Computed values

[r2SCAN] Fe2Co5Zn [I4/mmm]: magnetic moment = 1.82 μB per atom
[r2SCAN] Pt3Co4Ge4 [No. 156]: magnetic moment = 0.37 μB per atom
[MN15-L] Co6PtNi2 [P-3m1]: magnetic moment = 1.46 μB per atom
[v2-sregTM] Mn2C [Pnnm]: magnetic moment = 1.29 μB per atom
[HSE06] HfMn2Ni9 [No. 123], uniaxial strain ∥ [100]: -1.5%: magnetic moment = 1.04 μB per atom
[SCAN] HfZr2Mn3 [P-3m1], spins ferromagnetic: magnetic moment = 1.38 μB per atom
[HSE06] Gd2MnIr4As3 [P-4m2]: magnetic moment = 1.83 μB per atom
[PBEsol] CoNiCu [No. 156], at 4 GPa: magnetic moment = 0.69 μB per atom
[PBEsol] CoNi [No. 129]: magnetic moment = 1.10 μB per atom [experiment: Co0.5Ni0.5 (alloy, fcc, Fm-3m): saturation moment per atom 1.173 μB (298 K)]
[PBEsol] TaCo2 [Fd-3m]: magnetic moment = 0.19 μB per atom
[rev-vdW-DF2] NbMnAl [No. 194], ferromagnetic: magnetic moment = 0.65 μB per atom
[r2SCAN] CoPt3Ni2Ta3 [Imm2]: magnetic moment = 0.30 μB per atom
[optPBE-vdW] Mn3FeHg2Al2 [Fmmm], on the lattice of Mn3FeZn2Al2: magnetic moment = 1.19 μB per atom
[GAM] FeCu2 [No. 69], (001) plane strained biaxially by -0.75% (remark: not the ground state): magnetic moment = 0.00 μB per atom
[r2SCAN] fluorite-type NpH2, (001) plane strained biaxially by +0.8% (remark: not the ground state): magnetic moment = 1.23 μB per atom
[r2SCAN+rVV10] Ni2Ir4GaAl [No. 123]: magnetic moment = 0.49 μB per atom
[LDA] Co3Pt2PdNi2 [Pmmm], +2.4% uniaxial strain along [001], other dimensions held: magnetic moment = 1.03 μB per atom
[LDA] VCu3 [No. 194], fixed VPd3 cell: magnetic moment = 0.54 μB per atom
[PBEsol] BaMoF6 [No. 148]: magnetic moment = 0.25 μB per atom
[PBEsol] U2IrC2 [I4/mmm]: magnetic moment = 0.29 μB per atom
[PBEsol] Ni3AuCu2 [No. 191] (remark: doubtful): magnetic moment = 0.18 μB per atom
[PBEsol] Ti3Co5 [Cmmm], -0.5% uniaxial strain along [001]: magnetic moment = 0.07 μB per atom
[PBEsol] Mn3CoGa4 [No. 123], (110) plane strained biaxially by -1%: magnetic moment = 0.88 μB per atom
[WC] IrMn2Al3 [No. 123]: magnetic moment = 0.58 μB per atom
[r2SCAN-L] MnFe2Al [No. 216] (remark: not the ground state): magnetic moment = 1.91 μB per atom [experiment: MnFe2Al (L21): saturation moment per atom 0.395 μB (spontaneous magnetisation at 4.2 or 5 K)]
[PBEsol] Fe2Ni [No. 164], (11-20) plane strained biaxially by -1%: magnetic moment = 1.81 μB per atom
[PBEsol] TiIn2AlO6 [R3], +1% biaxial strain in the (0001) plane: magnetic moment = 0.07 μB per atom
[LDA (VWN)] CsMnO2 [No. 227]: magnetic moment = 1.00 μB per atom
[PBEsol] CrCuPd6 [P4/mmm] (remark: not the ground state): magnetic moment = 0.31 μB per atom
[PBEsol] Ti2Fe2Ir2SnAl [No. 115], uniaxial strain ∥ [110]: -1%: magnetic moment = 0.13 μB per atom
[PBEsol] MnIrCoAl [No. 129], +2.4% uniaxial deformation along [001], cell otherwise fixed: magnetic moment = 1.05 μB per atom
[LDA] TiFeCoGe [F-43m]: magnetic moment = 0.22 μB per atom